crystal; symmetry; case; method; result
HgCd2Zn2S5; R3m; +1% biaxial strain in the (0001) plane; GGA-PBEsol; CBM effective mass 0.09 mₑ
Ag2CuSn; P-6m2; at 8 GPa; GGA-PBEsol; D(E) averaged from about 0.2 eV below to about 0.2 eV above EF 0.313 states/eV per atom
Ge2PtZr; #31; +2.4% biaxial strain in the (010) plane; PBE+SOC; D(E) averaged from about 0.2 eV below to about 0.2 eV above EF 0.412 states/eV per atom
CHf6N3; #6; -0.75% biaxial strain in the (100) plane; PET-OMAD-S (machine-learned potential); "E_strain 2.086 meV/atom; ⟨σ∥⟩ (tension positive) -3.299 GPa"
Cr3N7Ti4; #12; -; GGA-PBEsol; "density ρ 5.917 g/cm³; mean nearest-neighbour (NN) spacing 2.045 Å; cell parameter a 9.210 Å; cell parameter along the b axis 4.165 Å; unit-cell parameter c 6.582 Å; conventional-cell β 98.03 °"
ordered WReSe3.5Te0.5; #6; +1.5% uniaxial strain along [100]; PBE+D3(BJ); "longest Se bond length in the first coordination shell 2.601 Å; mean strain normal to the load axis -0.347 %"
CNTa2W2; #10; +1.5% uniaxial strain along [100]; r²SCAN; mean atomic volume 13 A^3/atom
La2MoN2O2; P-6m2; -; HSE06+D3(BJ); magnetic moment 0.2 μB/atom
ordered Cd0.5Zn0.5Sb2; #22; -; r²SCAN; Debye temperature (elastic) 187.6 K
Na4O3Sn; #9; -; PBE0@PBE; computed band gap 3.4 eV
LuO7ScSi2; #5; -; r²SCAN; CBM effective mass 2.17 mₑ
In3PAsSb; Imm2; -; revPBE+D3(BJ); formation energy per atom -0.1 eV atom⁻¹
ordered In0.5Al0.5P0.5Sb0.5; #156; -; r²SCAN; D(E) averaged from about 0.2 eV below to about 0.2 eV above EF 0.028 states/eV per atom
Cd2PbSnTe8Zn4; #6; +1.2% biaxial strain in the (010) plane; revTPSS; computed min. direct gap 1.396 eV
orthorhombic AgAlO2; -; +1.2% biaxial strain in the (010) plane; GGA-PBEsol; "E_strain 1.453 meV/atom; ⟨σ∥⟩ (tension positive) 1.677 GPa"
ordered Hf0.25Zr0.75O2; #25; +6.75% shear strain between [100] and [010]; GGA-PBEsol; CBM effective mass 0.75 mₑ